Simulation summary

rhombohedral ordered AgSn0.5Ge0.5Cl3 (R3) by PBEsol → static dielectric constant 14.6